Calculated properties

| crystal | system | method | remark | NQCC C_Q for Ga-71 [MHz] | EFG asymmetry parameter η |
|---|---|---|---|---|---|
| a-InGaO (In:Ga = 1:5) | Ga atom (bonded to 4 O; to 5 O without the defect; 3.82 Å from the defect) at interstitial H (charge +1; as a hydroxyl; nearest metals Ga at 2.3 Å, Ga at 2.4 Å, Ga at 2.5 Å, Ga at 2.8 Å and Ga at 3.4 Å) | r2SCAN | such values missed their lab check; a learned potential made the glass; includes a lasting rearrangement of the glass; the sign means little, as η is near 1 | 23.4 | 0.99 |